Computed values

wurtzite AlN in P63mc, Sn on Al's site, charge 0, spin 1/2, about Cs symmetry, nucleus: Al with 4 N at 1.89 to 1.90 Å, 5.24 Å from the atom with the most spin, mean of 2 alike
functional: PBEsol on HSE06 geometries
remark: this charge is never the stable one
²⁷Al CQ: 1.58 MHz
Voronoi spin population of the atom: 0.003 electrons